DFT results

Task: estimate the DD-PBE0 on HSE06 geometries result for a Mg_Si-P_C pair in 4H-silicon carbide (P6_3mc) (4H, charge +1, S=1, C_k and Si_k sites, nearly Cs-symmetric) (remark: such values missed their lab check; not corrected for spin contamination; D's sign means little).
Answer: spin-spin dipolar zero-field splitting parameter D -1899 MHz and magnitude of the spin-spin contribution to the fine-structure parameter E 562 MHz

Q: What does HSE06 hybrid DFT give for an Al_C-Mg_C pair in diamond (carbon) (+1 charge state, spin-1, near-C_3v symmetry) (remark: such values missed their lab check; not corrected for spin contamination)?
A: The spin-spin dipolar zero-field splitting parameter D is 2424 MHz and the magnitude of the spin-spin contribution to the fine-structure parameter E is 0.00 MHz.